PBE+D3(BJ) run on GaInTe₂, sheet finished: frequency of the lowest Γ-point optical mode (negative values denote imaginary frequencies) = 33.38 cm^-1